| crystal | space group | case | theory | remark | result |
|---|---|---|---|---|---|
| ZrMn2As2 | I4/mmm | - | DFT (LDA) | - | magnetic moment 0.96 μB per atom |
| Ca2Ta2O7 | Fd-3m | -3% uniaxial strain along [111] | DFT-HSE06 | - | calculated band gap 3.72 eV |
| WOBr3 | C2/m | under uniaxial strain of -1% in the [100] direction | r2SCAN+rVV10 | - | density of states within about 0.2 eV of the Fermi level 0.872 states/eV per atom |
| ScRbS2 | P63/mmc | fixed CsScS2 cell | DFT-r2SCAN | - | mean distance to the nearest neighbour 2.841 Å; mean distance from the Rb site to its 6 nearest neighbours 3.400 Å |
| Zn6Se5O | P31m | - | PET-MAD-S 1.6+D3(BJ) (machine-learned potential) | - | bulk modulus 73 GPa |
| Al4Ir5Ge | P4/mmm | under uniaxial strain of -2% in the [110] direction | DFT-PBEsol | - | density of states within about 0.2 eV of the Fermi level 0.298 states/eV per atom; uniaxial stress, positive in tension -3.447 GPa |
| Al2Ag3Ca | Cmmm | - | optB88-vdW | - | density of states within about 0.2 eV of the Fermi level 0.351 states/eV per atom |
| CoPdAg2In | P3m1 | +0.8% biaxial strain in the (0001) plane | MACE-MPA-0 (machine-learned potential) | without LO-TO splitting | highest zone-center phonon 184 cm⁻¹ |
| Pb3Mg2S5 | R-3m | - | DFT-r2SCAN | - | volume 22.9 Å³ per atom |
| MAX-phase GaMo2C | - | under uniaxial strain of +2% in the [1-100] direction | LAK | - | density of states within about 0.2 eV of the Fermi level 0.518 states/eV per atom |
| MoWN2 | P-6m2 | on the lattice of ZrWN2 | PBEsol+DMFT | - | largest lasting moment of a d shell in the paramagnet 0.191 μB; largest instantaneous moment of a d shell 1.768 μB; mass enhancement of the quasiparticles 1.114 |
| Au2GaSb | R-3m | - | DFT (LDA) | doubtful: it includes the strain energy of another functional's geometry | formation energy -0.10 eV per atom |